* non-crystalline InGaZnO4 formed by cooling at 3 kelvin per picosecond, Ga atom (bonded to 5 O; 3.67 Å from the defect) at an O vacancy holding one H (charge +1; as H on metal; the missing O was bonded to 2 Ga and 2 Zn; nearest metals Zn at 1.6 Å, Zn at 2.2 Å, Ga at 2.3 Å, Ga at 2.6 Å and Ga at 3.5 Å): LAK on r2SCAN geometries (remark: such values missed their lab check; a learned potential made the glass) nuclear quadrupole coupling constant C_Q of ⁷¹Ga 19.3 MHz
* a-Ga2O3, Ga atom (bonded to 5 O at 1.85 to 2.02 Å) (the highest in coupling of 3 such), defect-free, melt-quenched sample 2: HSE06 on r2SCAN geometries (remark: such values missed their lab check; a learned potential made the glass) nuclear quadrupole coupling constant C_Q of ⁷¹Ga -10.4 MHz
* amorphous InGaO_x (In/Ga = 3/1), Ga atom (bonded to 5 O; 3.35 Å from the defect) at an O vacancy (charge 0; the missing O was bonded to 3 In and 1 Ga; nearest metals Ga at 1.5 Å, In at 1.8 Å, In at 2.4 Å, In at 3.3 Å and Ga at 3.3 Å): r2SCAN (remark: such values missed their lab check; a learned potential made the glass) nuclear quadrupole coupling constant C_Q of ⁷¹Ga 13.9 MHz, η (EFG) 0.78